First-principles data

Compound  Space group  Theory  Hole effective mass along a [m_0]  mh* along b [m_0]  Effective hole mass along the ab-plane normal [m_0]
monoclinic C2H5FeN2O2S  P21/c, No. 14  r2SCAN+rVV10  2.5  12  16